Calculated properties

Crystal; Space group; Case; Method; Remark; Result
ordered GeTe0.5Se0.5; P4/mmm; -0.5% uniaxial strain along [110]; LDA; -; volume 22.9 Å³/atom
BaOsN3; Pmc21; -; vdW-DF-C09; -; density of states within about 0.2 eV of the Fermi level 0.203 states/eV per atom
CsS3F; R3m; -; PBEsol+D3(BJ); doubtful: it includes the strain energy of another functional's geometry; formation energy -0.73 eV/atom
Ta5Mn4Fe; P4/mmm; -; LDA; -; formation energy -0.26 eV/atom